First-principles data

Q: What does r²SCAN+U give for NiVF6 [R-3]?
A: The density is 3.87 g/cm³ and the energy above competing phases is -20 meV/atom.